Computed values

HfO2 in Pca21, vacancy of O, on the O site with 4 Hf neighbours at a mean 2.18 Å, net spin 1 μB at charge +1 and 0 μB at charge 0, in a metastable form at charge +1; r2SCAN (remark: this method missed its lab check); (+/0) defect level above the top of the valence band: 3.10 eV; (+/0) defect level below the bottom of the conduction band: 1.84 eV
diamond-cubic Ge, substitutional Se (Se_Ge), μ_tot(q = +2) = 0 μB, μ_tot(q = +1) = 1 μB; r2SCAN (remark: this method missed its lab check); (2+/+) defect level above the top of the valence band: 0.04 eV; (2+/+) defect level below the bottom of the conduction band: 0.40 eV [expt.: Ge (Fd-3m): defect level above the valence band 0.22 eV (single crystal, for Se, double donor, singly ionised Se+ level, Fermi level spectroscopy), defect level below the conduction band 512.4 meV (for Se, double donor, singly ionised Se+ ground state A1)]
W on S's site beside a vacancy of S across the layer in free-standing monolayer 2H-WS2; r2SCAN+rVV10 + SOC (remark: such values missed their lab check); (2+/+) defect level above the top of the valence band: -0.83 eV; (2+/+) defect level below the bottom of the conduction band: 2.54 eV; Fermi-level position of the +2/+1 charge-state transition, with the vacuum level as zero: -6.55 eV; (+/0) defect level above the top of the valence band: 0.20 eV; (+/0) defect level below the bottom of the conduction band: 1.51 eV; Fermi-level position of the +1/0 charge-state transition, with the vacuum level as zero: -5.52 eV
ferroelectric LiTaO3 in R3c, Ti interstitial (Ti_i); HSE06 (remark: a lower state may be missing; the guest may have taken a host atom's site; less sure for a partly filled d or f shell; a charge may not be stable; the host's gap is unsure; this method missed its lab check); (3+/2+) defect level above the top of the valence band: 4.78 eV; (3+/2+) defect level below the bottom of the conduction band: 0.71 eV; (2+/+) defect level above the top of the valence band: 4.94 eV; (2+/+) defect level below the bottom of the conduction band: 0.55 eV
ordered Hf0.5Zr0.5O2 in Cmmm, Al-on-Hf substitution (Al_Hf); HSE06 (remark: the host's gap may be too narrow; not checked against measurements); (3+/2+) defect level above the top of the valence band: 0.50 eV; (3+/2+) defect level below the bottom of the conduction band: 4.82 eV
anosovite-type Ta3N5, Cr-on-Ta substitution (Cr_Ta), 8f Wyckoff site, 6 N neighbours, mean distance 2.09 Å; r2SCAN with HSE06 band edges (remark: less sure for a partly filled d or f shell; this method missed its lab check); (-/2-) defect level above the top of the valence band: 1.29 eV; (-/2-) defect level below the bottom of the conduction band: 0.98 eV
C on S's site in free-standing monolayer MoS2 (2H) under 2% biaxial tension; HSE06 (remark: such values missed their lab check); (0/-) defect level above the top of the valence band: 1.49 eV; (0/-) defect level below the bottom of the conduction band: 0.26 eV; Fermi-level position of the 0/-1 charge-state transition, with the vacuum level as zero: -4.79 eV
complex of Mo_Te and an adjacent in-plane V_Te in a free-standing 2H-phase MoTe2 monolayer; HSE06 (remark: such values missed their lab check); (2+/+) defect level above the top of the valence band: -0.38 eV; (2+/+) defect level below the bottom of the conduction band: 1.95 eV; Fermi-level position of the +2/+1 charge-state transition, with the vacuum level as zero: -5.59 eV
h-BN in P63/mmc, interstitial Ru; r2SCAN+rVV10 with HSE06 band edges (remark: a lower state may be missing; less sure for a partly filled d or f shell; an unsure finite-size correction; the host's gap may be too narrow); (2+/+) defect level above the top of the valence band: 1.60 eV; (2+/+) defect level below the bottom of the conduction band: 3.92 eV
In adatom on a freestanding 1T-phase PtSe2 monolayer; rev-vdW-DF2 (remark: such values missed their lab check); (+/0) defect level above the top of the valence band: 0.89 eV; (+/0) defect level below the bottom of the conduction band: 0.41 eV; Fermi-level position of the +1/0 charge-state transition, with the vacuum level as zero: -4.97 eV; (0/-) defect level above the top of the valence band: 1.62 eV; (0/-) defect level below the bottom of the conduction band: -0.32 eV; Fermi-level position of the 0/-1 charge-state transition, with the vacuum level as zero: -4.24 eV
t-ZrO2, Ar interstitial (Ar_i); r2SCAN with HSE06 band edges (remark: a lower state may be missing; the carriers may be the host's own; an unsure finite-size correction; the host's gap may be too narrow; the carriers probably lie mostly on the host's atoms); (4+/2+) defect level above the top of the valence band: 1.48 eV; (4+/2+) defect level below the bottom of the conduction band: 4.23 eV
diamond cubic Si in Fd-3m, interstitial H, net spin 1 μB at charge 0 and 0 μB at charge -1, in a metastable form at charge 0; DD-r2SCAN (remark: one charge is never the lowest (negative U)); (0/-) defect level above the top of the valence band: 0.50 eV; (0/-) defect level below the bottom of the conduction band: 0.64 eV [expt.: Si (Fd-3m): defect level above the valence band 0.48 eV (for H, acceptor level (0/-), interstitial atomic hydrogen), defect level below the conduction band 0.6 eV (for H, acceptor, tetrahedral interstitial site, capacitance transient)]